{"compound": "La2Ir4AlSi3", "space_group": "P-4m2", "method": "r2SCAN meta-GGA", "mean imaginary part of the interband dielectric function from 800 to 2500 nm": 30}
{"compound": "Mg4TeSe2S", "space_group": "P-4m2", "method": "r²SCAN+rVV10 shifted to the HSE06 gap", "RI at 589 nm (polarization ⊥ c)": 2.22, "n_c(589 nm)": 2.24}
{"compound": "NbCoRuGa", "space_group": "F-43m", "method": "r2SCAN meta-GGA", "E_form [eV per atom]": -0.40}
{"compound": "BaYFeO4", "space_group": "Pnma", "method": "r²SCAN+U", "bulk elastic modulus [GPa]": 140}
{"compound": "Hf2ZrNiPd3As4", "space_group": "Pm", "method": "r2SCAN meta-GGA", "mean net atomic charge of Hf from Bader analysis [e]": 1.73, "mean net atomic charge of Zr from Bader analysis [e]": 1.64, "mean net atomic charge of Ni from Bader analysis [e]": -0.18, "mean net atomic charge of Pd from Bader analysis [e]": -0.46, "mean net atomic charge of As from Bader analysis [e]": -0.89}
{"compound": "C10H13BiCl2O2", "space_group": "P-1", "method": "r²SCAN+rVV10", "average QTAIM atomic volume of H [Å^3]": 6.6, "average QTAIM atomic volume of C [Å^3]": 10.1, "average QTAIM atomic volume of Bi [Å^3]": 22.6, "average QTAIM atomic volume of O [Å^3]": 11.4, "average QTAIM atomic volume of Cl [Å^3]": 31.5}
{"compound": "Sc2AuZn", "space_group": "Pmmn", "method": "r2SCAN meta-GGA", "magnitude of the Zn quadrupole coupling constant [MHz]": 6.69, "highest Zn NQR frequency [MHz]": 1.89}
{"compound": "C4H10Al3FNO13P3", "space_group": "P-1", "method": "r²SCAN+rVV10", "electron effective mass for density of states calculations [m0]": 0.78, "conduction-band effective DOS at 300 K [cm^-3]": 1.7e+19, "energy of the next conduction band above the lowest one [eV]": 1.09, "hole density-of-states effective mass [m0]": 17, "effective density of states for holes at T = 300 K [cm^-3]": 1.8e+21, "E(VB) − E(VB−1) [eV]": 0.19}
{"compound": "Rb2MnZrS4", "space_group": "Fddd", "method": "r²SCAN+rVV10", "energy above hull (E_hull) [meV atom⁻¹]": 112, "energy of cohesion [eV per atom]": 4.41, "crystal density [g/cm^3]": 3.05}
{"compound": "HgCoPuO6", "space_group": "P-31c", "method": "r²SCAN+U shifted to the HSE06 gap", "RI at 589 nm (polarization ⊥ c)": 3.00, "n_c(589 nm)": 2.71}
{"compound": "RuRhAl2", "space_group": "P4/mmm", "method": "r2SCAN meta-GGA", "reflectance (λ = 450 nm) [%]": 42, "reflectance (λ = 550 nm) [%]": 41, "reflectance (λ = 633 nm) [%]": 35, "reflectance (λ = 650 nm) [%]": 35}
{"compound": "Ba4PtAg2", "space_group": "C2/m", "method": "r2SCAN meta-GGA", "spectral extent of optical hyperbolicity [eV]": 0.00, "mean imaginary part of the interband dielectric function from 800 to 2500 nm": 23}